Computed values

crystal & symmetry & system & method & remark & length of the most stretched V–N bond at 42.5% tensile strain [Å] & length of the most stretched V–N bond at 45% tensile strain [Å] & length of the most stretched V–N bond at 47.5% tensile strain [Å] & length of the most stretched V–N bond at 50% tensile strain [Å] & length of the most stretched V–N bond at 52.5% tensile strain [Å] & length of the most stretched V–N bond at 55% tensile strain [Å] \\
\hline
cubic vanadium(III) nitride (VN) & Fm$\bar{3}$m, No. 225 & in tension along [111], other stresses relaxed & DFT-r2SCAN & in r2SCAN the structure is unstable, or nearly so, even before it's strained & 2.277 & 2.296 & 2.315 & 2.335 & 2.355 & 2.376 \\